Computed values

Calculations on a (110) slab of Ba4Mg5Y intermetallic (about 12 Å thick, orientation given in the ordered crystal's axes, with lanthanum in place of the outermost barium) with vdW-DF2 yield a workfunction of 3.6 eV.